Simulation summary

crystal  space group  theory  net magnetization [Bohr magnetons per atom]
HfNbSi2  Pbam  r2SCAN meta-GGA  0.00
CsMgMnBi2  P42/mmc  r2SCAN meta-GGA  0.80